PBE predicts that a neutral Pt-on-Te antisite in PtSeTe (space group P3m1) (27-atom cell) has an electronic DOS in a window of about ±0.4 eV centered on the Fermi energy of 0.309 states/eV per atom.